Calculations on the band of the Si-O stretch of OH bonded to Si (the higher in wavenumber of 2 such; one mode per cell) at the reacting site before the step Hf-O-H* + SiMe3(NMe2) → Hf-O-SiMe3* + HNMe2 (earlier: HfCl4 binds at O-H and loses Cl as HCl, then H2O replaces the grafted group's Cl with OH, releasing HCl (three times)) on α-cristobalite SiO2(101) surface with 4.9 single silanol groups per nm² (1.6 nm² cell) with r²SCAN+rVV10 (remark: not checked against measurements) yield an infrared band strength per cell for out-of-plane polarisation of 77 km/mol.